Calculated properties

HfN4TaV2 (No. 25)
functional: GGA-PBEsol
remark: without LO-TO splitting
highest Γ-point phonon frequency: 718 cm-1

Cd2Be3S3Se2 (R3m)
functional: GGA-PBEsol
remark: without LO-TO splitting
highest Γ-point phonon frequency: 608 cm-1

Ce2N2Se (No. 164)
functional: HSE06 hybrid DFT
remark: without LO-TO splitting
highest Γ-point phonon frequency: 503 cm-1

C6HfSn2Ti3 (No. 156)
functional: GGA-PBEsol
remark: without LO-TO splitting
highest Γ-point phonon frequency: 736 cm-1